First-principles data

At the HSE06@PBE level, Tl6NbAsSe8 (P-43m, cubic) (-3% (001) biaxial strain) shows a theoretical energy gap of 1.14 eV.